Computed values

When a freestanding 3.14-nm-thick (100)-oriented thin film of IrAl (Pm-3m, #221) (21 atomic layers, both faces Al-terminated, 300 K, current along [010]) is calculated with PBEsol on rescaled r2SCAN geometries (remark: not checked against measurements), the ballistic-limit G/W (chemical potential shift Δμ = -0.2 eV) is 13.4 G₀/nm, the ballistic-limit G/W (chemical potential shift Δμ = -0.1 eV) is 14.6 G₀/nm, the ballistic-limit G/W (chemical potential shift Δμ = +0.1 eV) is 18.8 G₀/nm and the ballistic-limit G/W (chemical potential shift Δμ = +0.2 eV) is 22.5 G₀/nm. When a free-standing 0.68 nm thick (110) film of Ir (Fm-3m) (5 atomic layers, with 9.5 F atoms/nm² adsorbed in an ordered layer on the top face, 300 K, current along [001]) is calculated with PBEsol on rescaled r2SCAN geometries (remark: not checked against measurements; functionals differ widely on its moments), the ballistic-limit G/W (chemical potential shift Δμ = -0.2 eV) is 9.00 G₀/nm, the ballistic-limit G/W (chemical potential shift Δμ = -0.1 eV) is 9.23 G₀/nm, the ballistic-limit G/W (chemical potential shift Δμ = +0.1 eV) is 8.37 G₀/nm and the ballistic-limit G/W (chemical potential shift Δμ = +0.2 eV) is 8.14 G₀/nm.